{"compound": "beta-Ga2O3", "system": "Va_O–Be_Ga pair, charge 0, spin 1/2, on the Ga site with 4 O at a mean 1.84 Å and the O site with 3 Ga at a mean 1.91 Å, about Cs symmetry, nucleus: Ga with 5 O at 1.93 to 2.07 Å, with the most spin, mean of 2 alike", "method": "r2SCAN on HSE06 geometries", "remark": "this charge is never the stable one; the isotropic part lacks core polarization; in a test radical the isotropic part was over 25% off the all-electron value", "isotropic hyperfine parameter a(⁶⁹Ga) [MHz]": 1210, "⁶⁹Ga anisotropic hyperfine parameter b (A∥ = a + 2b) [MHz]": 32.0}
{"compound": "wurtzite GaN", "space_group": "P63mc", "system": "Mn_Ga–As_N pair, charge +2, spin 1, about C3v symmetry, nucleus: Ga with 4 N at 1.94 to 1.98 Å, 4.75 Å from the atom with the most spin", "method": "HSE06", "remark": "the isotropic part lacks core polarization", "isotropic hyperfine parameter a(⁶⁹Ga) [MHz]": 2.62, "⁶⁹Ga anisotropic hyperfine parameter b (A∥ = a + 2b) [MHz]": 0.53}